| Crystal | Space group | Case | Method | Remark | Result |
|---|---|---|---|---|---|
| single Cu adatom on one layer of pseudomorphic Rh on Ir(111) | - | - | transition-state theory on RPBE with r2SCAN+rVV10's prefactor | not checked against measurements; the added element's arrangement is assumed; only a scale, as the barrier is under 3 kT | per-path rate constant for hopping in the lowest-barrier direction at 250 °C 1.9e+11 s⁻¹; per-path rate constant for hopping in the lowest-barrier direction at 400 °C 3.2e+11 s⁻¹ |
| amorphous ternary oxide containing indium and gallium in a mole ratio of 3 to 1 | - | Ga atom (bonded to 4 O; 2.42 Å from the defect) at interstitial H (charge -1; as a hydroxyl; nearest metals Ga at 2.4 Å, Ga at 2.5 Å, In at 2.7 Å, Ga at 2.8 Å and In at 3.0 Å) | DFT (r2SCAN) | not checked against measurements; a learned potential made the glass; it may ionize in a larger cell; metals trap two of the electrons, and in HSE06 such forms are almost never as stable as charge +1; includes a lasting rearrangement of the glass; without the cell's charged background, about 0.2 eV higher per unit of positive charge; with the core hole its sign may differ | initial-state contribution to the Ga 1s binding energy shift from the average over Ga atoms in the defect-free film -0.01 eV; defect-induced initial-state shift in the Ga 1s binding energy of the same atom 0.20 eV |
| splitting of CHNH* into CH* + NH* on the mixed silicon/titanium-terminated Ti<sub>5</sub>Si<sub>3</sub>(0001) surface | - | - | rev-vdW-DF2 | this method missed its lab check; the program warned about an electronic state | E<sub>TS</sub> − E<sub>IS</sub>, with the adsorbed reactant as initial state 1.02 eV |
| AlRh | Pm-3m, #221 | disorder due to antisite defects, chemical long-range order 0.75 on a scale from 0 for random to 1 for ordered | DFT (PBEsol) | - | DOS at E<sub>F</sub> 0.42 states/(eV atom); energy per atom relative to the perfect crystal 0.243 eV atom⁻¹ |
| CH<sub>3</sub>C(CH<sub>2</sub>)CH<sub>3</sub>(ads) → CH<sub>3</sub>C(CH)CH<sub>3</sub>(ads) + H(ads) on the Mo(110) surface | - | - | rev-vdW-DF2 | this method missed its lab check | E<sub>TS</sub> − E<sub>IS</sub>, with the adsorbed reactant as initial state 0.51 eV; TS energy vs. gas-phase reactant -1.09 eV |
| WC-type TaN | - | Sc-on-Ta substitution (ScTa) | DFT (PBEsol) | not checked against measurements | change in defect formation energy at -1.5% volumetric strain under hydrostatic deformation 24 meV; change in defect formation energy at +1.5% volumetric strain under hydrostatic deformation -31 meV; strain-induced change in formation energy, (001) biaxial strain of -2% 115 meV; strain-induced change in formation energy, (001) biaxial strain of +2% -157 meV; change in defect formation energy at -1% strain under uniaxial stress along [100] 25 meV; change in defect formation energy at +1% strain under uniaxial stress along [100] -24 meV |
| the gas-phase dissociative electron attachment e⁻ + BMe(NH3) → B(NH3) + CH3⁻ | - | - | ωB97M-V//ωB97X-D3(BJ) | not checked against measurements | thermochemical reaction threshold ΔE(0 K) 3.76 eV |
| diamond cubic Si | Fd-3m, #227 | C interstitial (C<sub>i</sub>), energetically preferred configuration in each charge state | DD-r2SCAN | - | algebraically smallest eigenvalue of P<sub>ij</sub>, the elastic dipole tensor, in the +1 charge state with E<sub>F</sub> at the valence-band edge (positive if the crystal expands) -3.6 eV; elastic dipole tensor, middle principal component, q = +1, E<sub>F</sub> at VBM, positive if the defect expands the lattice 6.4 eV; most positive principal value of the elastic dipole tensor for charge state +1, Fermi level pinned at the VBM (positive for an expansive defect) 15.0 eV |
| amorphous In-Ga oxide (In:Ga = 1:1) | - | O atom (neighbours Ga at 1.84 Å (which has 4 O), Ga at 2.01 Å (5 O), In at 2.08 Å (6 O); 2.77 Å from the defect) at an O vacancy (charge +2; the missing O was bonded to 2 In and 1 Ga; nearest metals In at 2.1 Å, In at 2.4 Å, Ga at 2.6 Å, Ga at 3.6 Å and In at 3.7 Å), 1 eV broadening, energy scale calibrated to ZnO's measured peak | LAK with a full core hole on r2SCAN geometries | such values missed their lab check; a learned potential made the glass; includes a lasting rearrangement of the glass | oxygen K-edge XAS onset (0.25 Mb cross-section threshold) 531.88 eV; centre of gravity of the oxygen K-edge X-ray absorption spectrum over 528–548 eV 538.84 eV; energy position of peak 1 of 3 in the O K-edge X-ray absorption near-edge structure 534.4 eV; energy of the 2nd of 3 peaks in the O K-edge XANES 538.0 eV; hν at O K-edge XAS peak 3 of 3 546.4 eV |
| the gas-phase reaction Si(iPr)(OMe)3 → Si(OMe)3 + iPr | - | - | a collision-limit estimate on r2SCAN-D4//PBE0-D3(BJ) | not checked against measurements | log10 of an upper bound on the high-pressure rate constant in s⁻¹ at 200 °C -16.6; log10 of an upper bound on the high-pressure rate constant in s⁻¹ at 300 °C -10.2; log10 of an upper bound on the high-pressure rate constant in s⁻¹ at 400 °C -5.7 |
| AlCl overlayer on θ-CuAl<sub>2</sub>(001) with Al termination | - | cell cross-section 1.46 nm^2 | r2SCAN+rVV10//rev-vdW-DF2 | not checked against measurements | average adsorption energy per adsorbate at a coverage of 0.7 nm⁻² (negative if bound) -2.00 eV; average adsorption energy per adsorbate at a coverage of 2.7 nm⁻² (negative if bound) -2.35 eV; average adsorption energy per adsorbate at a coverage of 4.1 nm⁻² (negative if bound) -2.34 eV; average adsorption energy per adsorbate at a coverage of 8.2 nm⁻² (negative if bound) -2.36 eV; average adsorption energy per adsorbate at a coverage of 8.9 nm⁻² (negative if bound) -2.26 eV; average adsorption energy per adsorbate at a coverage of 9.6 nm⁻² (negative if bound) -2.19 eV |
| free-standing h-BN monolayer with one N vacancy and one Br atom on its surface | - | the relaxed defect's two sides differ, and one is called the upper, where it lands from above | r2SCAN+rVV10 | - | height above the sheet's mid-plane 2.38 Å; net Bader charge of bromine -0.63 e; magnetic moment in the PAW sphere of Br 0.00 μB; shortest distance between the guest Br and the B atoms of the sheet 2.00 angstrom; maximum displacement of the membrane atoms 0.83 angstrom; total spin magnetic moment 0.00 μB |
| reaction MoCl* + H* → Mo* + HCl* on Si-terminated hexagonal MoSi2(10-11) | - | - | r2SCAN+rVV10//rev-vdW-DF2 | the same calculation in rev-vdW-DF2 missed its lab check; the saddle is mainly another motion than the bond's breaking; the top lies below the separated reactants or products | activation energy relative to the separately adsorbed reactants 2.56 eV |
| pristine monoclinic HfO<sub>2</sub>(-111) | - | one impact of a neutral 5 eV F atom, incident along the normal, on a line that passes 0.80 Å from O 1.2 Å below the top and 1.59 Å from Hf 1.2 Å below the top, slab at 0 K, at the moment of the greatest force on the projectile | DFT (r2SCAN) | not checked against measurements; one trajectory, not a mean | E<sub>pot</sub> relative to the resting slab plus the isolated projectile 1.98 eV |
| gas-phase reaction TaCl2(OH)3 → TaCl(OH)3 + Cl | - | - | a collision-limit estimate on r2SCAN-D4//PBE0-D3(BJ) | not checked against measurements | log10 of an upper bound on the high-pressure rate constant in s⁻¹ at 200 °C -29.2; log10 of an upper bound on the high-pressure rate constant in s⁻¹ at 300 °C -21.0; log10 of an upper bound on the high-pressure rate constant in s⁻¹ at 400 °C -15.3 |
| subsurface interstitial O under the Al/Ir-terminated IrAl(110) surface | - | the most weakly bound atom of an adsorbed layer of 9.8 O atoms/nm² (5 per cell), with the others left on the surface, most stable site up to 2.15 Å deep | r2SCAN+rVV10 on rescaled rev-vdW-DF2 geometries | the same calculation in rev-vdW-DF2 missed its lab check on pure metals | energy relative to adsorbed O 1.83 eV |